## gaseous C2F5CH=CH2, name: 3,3,4,4,4-pentafluoro-1-butene
G0W0@ωB97X-D3(BJ)//ωB97X-D3(BJ) results
remark: not checked against measurements
negative of the energy of occupied level 18 relative to vacuum, counted from the highest, degenerate levels grouped: 26.6 eV
negative of the energy of occupied level 19 relative to vacuum, counted from the highest, degenerate levels grouped: 38.5 eV
negative of the energy of occupied level 20 relative to vacuum, counted from the highest, degenerate levels grouped: 39.8 eV